{"compound": "tetragonal CsSeO4 (001)", "space_group": "No. 141", "system": "3.6 Å film", "method": "DFT (r2SCAN)", "electronic density of states near the Fermi level (within about 0.2 eV) [states/eV per atom]": 1.563}
{"compound": "monoclinic Si2GeC", "space_group": "No. 8", "method": "optB88-vdW", "electronic density of states near the Fermi level (within about 0.2 eV) [states/eV per atom]": 0.122}
{"compound": "orthorhombic HfTiSi (001)", "space_group": "No. 63", "system": "10.7 Å film", "method": "DFT-PBEsol", "electronic density of states near the Fermi level (within about 0.2 eV) [states/eV per atom]": 1.192}
{"compound": "orthorhombic ordered WGe0.5Si1.5 (010)", "space_group": "No. 38", "system": "6.9 Å film", "method": "PW91", "electronic density of states near the Fermi level (within about 0.2 eV) [states/eV per atom]": 0.688}
{"compound": "trigonal hafnium(IV) telluride", "space_group": "No. 164", "method": "DFT (r2SCAN)", "electronic density of states near the Fermi level (within about 0.2 eV) [states/eV per atom]": 0.222, "average band velocity magnitude at EF [10⁵ m/s]": 4.712}
{"compound": "ZrWC2", "space_group": "P-6m2", "method": "DFT-PBEsol", "electronic density of states near the Fermi level (within about 0.2 eV) [states/eV per atom]": 0.642, "average band velocity magnitude at EF [10⁵ m/s]": 3.103}
{"compound": "NbMo", "space_group": "Cmmm", "system": "(100) surface, 6.5 Å film", "method": "DFT-PBEsol", "electronic density of states near the Fermi level (within about 0.2 eV) [states/eV per atom]": 1.857}
{"compound": "monoclinic ordered Zr0.25Ti0.75N (010)", "space_group": "No. 12", "system": "6.1 Å film", "method": "DFT-PBE", "electronic density of states near the Fermi level (within about 0.2 eV) [states/eV per atom]": 0.514}
{"compound": "VIr3", "space_group": "Pm-3m", "system": "(111) surface, 4.4 Å film", "method": "DFT-PBEsol", "electronic density of states near the Fermi level (within about 0.2 eV) [states/eV per atom]": 1.256}
{"compound": "osbornite (titanium mononitride)", "system": "(001) surface, 17.0 Å film", "method": "PBE+rVV10L", "electronic density of states near the Fermi level (within about 0.2 eV) [states/eV per atom]": 0.433}
{"compound": "NiAs-type CrTe", "space_group": "P63/mmc", "system": "(10-10) surface, 3.5 Å film", "method": "DFT (LDA)", "electronic density of states near the Fermi level (within about 0.2 eV) [states/eV per atom]": 0.347, "spin polarization ratio near the Fermi energy [%]": 79.12, "largest local magnetic moment (spin contribution) [μB]": 4.258}
{"compound": "cubic Ru3Sb", "space_group": "No. 221", "method": "DFT-PBEsol", "electronic density of states near the Fermi level (within about 0.2 eV) [states/eV per atom]": 1.682}
{"compound": "Pt2Ni3", "system": "(100)-oriented film, about 8 Å thick ({211} on the underlying cubic axes), with Pd for the outermost Pt", "method": "DFT-PBE", "electronic density of states near the Fermi level (within about 0.2 eV) [states/eV per atom]": 1.639, "spin polarization ratio near the Fermi energy [%]": -77.43, "largest local magnetic moment (spin contribution) [μB]": 0.908}
{"compound": "tetragonal Ru2Co3Si5 (110)", "space_group": "No. 123", "system": "6.1 Å film", "method": "DFT-PBE", "remark": "doubtful", "electronic density of states near the Fermi level (within about 0.2 eV) [states/eV per atom]": 0.439}
{"compound": "orthorhombic TiNbSi4", "space_group": "No. 38", "method": "DFT-PBE", "electronic density of states near the Fermi level (within about 0.2 eV) [states/eV per atom]": 0.410}
{"compound": "CoCuSbAs", "space_group": "P3m1", "method": "DFT-PBEsol", "electronic density of states near the Fermi level (within about 0.2 eV) [states/eV per atom]": 0.656, "average band velocity magnitude at EF [10⁵ m/s]": 4.557}